DFT results

Formula, Space group, Case, Functional, Result
β-As2Te3, R-3m, "+1.6% biaxial strain in the (0001) plane, other dimensions held", r2SCAN+rVV10, "energy relative to the unstrained cell 5.018 meV/atom; mean in-plane stress, positive in tension 1.790 GPa"
cubic Na3Sb, -, +0.75% biaxial strain in the (001) plane, PET-MAD-S 1.6 (machine-learned potential), "energy relative to the unstrained cell 0.093 meV/atom; mean in-plane stress, positive in tension 0.094 GPa"
orthorhombic InGa2N3, Imm2, -1% biaxial strain in the (100) plane, GAM, "energy relative to the unstrained cell 2.860 meV/atom; mean in-plane stress, positive in tension -3.158 GPa"
rhombohedral Ge5SSe2Te2, R3m, -1% biaxial strain in the (0001) plane, DFT (PBEsol), "energy relative to the unstrained cell 1.526 meV/atom; mean in-plane stress, positive in tension -1.096 GPa"
orthorhombic InGaPSb, Pmm2, +1.5% uniaxial strain along [100], r2SCAN meta-GGA, "energy relative to the unstrained cell 1.578 meV/atom; uniaxial stress, positive in tension 1.236 GPa"
monoclinic ZrTiS6, Pm, +3.6% shear strain between [010] and [001], r2SCAN+D3(BJ)-ATM, energy relative to the unstrained cell 1.468 meV/atom; shear stress 0.649 GPa
YInO3, Pnma, +0.75% shear strain between [001] and [010], r2SCAN meta-GGA, energy relative to the unstrained cell 0.116 meV/atom; shear stress 0.384 GPa
rhombohedral BeZnSe2, R3m, "+3% uniaxial strain along [0001], other dimensions held", DFT (PBEsol), "energy relative to the unstrained cell 7.083 meV/atom; uniaxial stress, positive in tension 4.122 GPa"